Calculated properties

Q: What does r²SCAN give for a La substitutional on Sc (La_Sc) in scandium copper oxide (ScCu2O4) (C2/c, no. 15) (1 out of 4) (remark: doubtful: the cells may differ in a second way, such as a distortion that only some of them made, so their differences needn't come from the stated change)?
A: The density of states within about 0.4 eV of the Fermi level is 0.180 states/eV per atom, the spin polarisation near the Fermi level is 50.63 % and the largest spin moment on one atom is 0.570 μB.

Task: estimate the HSE12s result for RaAg2SiS4 (I222).
Answer: onset of strong absorption (10 per μm) 3.908 eV, reflectance at 589 nm 18.99 %, refractive index at 589 nm 2.544, extinction coefficient at 589 nm 0.000, refractive index at 193 nm 2.721 and extinction coefficient at 193 nm 1.594

Q: What does r2SCAN+D3(BJ)-ATM give for WMoS3Se (Pmc2_1, no. 26)?
A: The formation energy is -0.94 eV/atom.

Task: estimate the r²SCAN result for Mg4CdHg5S2Se8 (Pm).
Answer: volume 27.4 Å³/atom

Task: estimate the GGA-PBEsol result for a (1 0 1) slab of vanadium dioxide(R) (thickness t = 4.8 Å).
Answer: surface energy 0.93 J/m2

Q: What does r2SCAN+rVV10 give for an In substitutional on Al (In_Al) in 2H-cuprous aluminate (P6_3/mmc, no. 194) (1 out of 18)?
A: The calculated widest gap near the Fermi level is 2.172 eV and the calculated gap between filled and empty levels is 2.172 eV.

Q: What does r²SCAN give for Sb substituting for Te (site 5 of 5) in Be3Zn3SeTe5 (P3m1) (1 in 15)?
A: The lattice constant a is 4.081 Å, the lattice constant c is 20.42 Å, the mean distance from the doped site to its 4 nearest neighbours is 2.551 Å and the change in volume per atom is -0.419 %.

Q: What does HISS give for nickel copper tin antimonide (Ni8CuSn2Sb) (Cm, no. 8)?
A: The density of states within about 0.4 eV of the Fermi level is 0.372 states/eV per atom.